bare Ru(0001), band of the Ru-W stretch of W bonded to four F and three Ru (mixed with the Ru-F stretch of F bonded to Ru and W; one mode per cell) at the reacting site after the step WF5* → WF4* + F* (earlier: WF6 dissociates at its bond to F), 1.0 nm² cell by PBEsol (remark: such values missed their lab check in r2SCAN+rVV10; the product may have lower forms) => vibrational frequency in the harmonic approximation 293 1/cm